- cluster of 6 Fe atoms on adsorbate-free Si(100) in the p(2×2) buckled-dimer reconstruction, lowest form found, unreacted with the surface: r2SCAN+rVV10 (remark: this method missed its lab check; an atom lies within the surface; the lowest form lies wholly beneath the top layer; includes a change of depth between the clusters; a larger cell may hold a lower, longer shape; rests on an intact structure that is metastable against reacting with the surface; its magnetic state differs between methods; the flat form isn't level) energy to split into adsorbed clusters of 3 and 3 atoms 1.41 eV